The (101) surface of Nb5Te4 (I4/m) (3.4 Å film) was studied in DFT-r2SCAN, where its average nearest-neighbor distance equals 2.638 Å, its film thickness measured between the outermost atomic centers equals 3.703 Å and its minimum nearest-neighbour distance equals 2.494 Å.